Calculated properties

| crystal | symmetry | case | theory | remark | result |
|---|---|---|---|---|---|
| orthorhombic Hf2NbTi5Si8 | Pmm2, #25 | Na-on-Hf substitution (site 1 of 2), 1 in every 4 substituted | r2SCAN+rVV10 | - | DOS within ~0.4 eV of EF 0.526 states/eV per atom |
| trigonal In2NAs | P3m1, #156 | - | GGA-PBE | - | DOS within ~0.4 eV of EF 0.146 states/eV per atom |
| orthorhombic HfTaSi | Pnma, #62 | neutral Ta antisite on the Hf site, 24-atom supercell | GGA-PBE | - | DOS within ~0.4 eV of EF 0.448 states/eV per atom |
| Hf2CN | P-3m1 | neutral C-on-N antisite, 36-atom cell | SCAN | - | DOS within ~0.4 eV of EF 0.275 states/eV per atom |
| trigonal ordered Sn0.25Si0.25Ge0.5 | P3m1, #156 | neutral Ge antisite on the Sn site (next to 4 Ge), 32-atom supercell | GGA-PBE | - | DOS within ~0.4 eV of EF 0.109 states/eV per atom |
| VCo2Sn | Fm-3m | - | LDA | doubtful | DOS within ~0.4 eV of EF 1.134 states/eV per atom; spin polarization ratio near the Fermi energy 24.60 % |
| C54 titanium digermanide | - | neutral vacancy on the Ti sublattice, 36-atom supercell | r²SCAN | - | DOS within ~0.4 eV of EF 0.423 states/eV per atom |
| orthorhombic Ti2CN | Pmmn, #59 | - | r2SCAN+rVV10 | - | DOS within ~0.4 eV of EF 0.281 states/eV per atom |
| hcp Al | P63/mmc | Bi substituting for Al, 1 in 48 | r²SCAN | doubtful | DOS within ~0.4 eV of EF 0.342 states/eV per atom |
| trigonal Co4Cu3 | P3m1, #156 | - | GGA-PBEsol | - | DOS within ~0.4 eV of EF 0.801 states/eV per atom; spin polarization ratio near the Fermi energy -49.15 %; largest on-site spin moment 1.643 μB |
| monoclinic HfZrNbN3 | C2, #5 | - | GGA-PBEsol | - | DOS within ~0.4 eV of EF 0.336 states/eV per atom |
| AgAl6 | C2/m | neutral Ag vacancy, 28-atom cell | r²SCAN | - | DOS within ~0.4 eV of EF 0.389 states/eV per atom |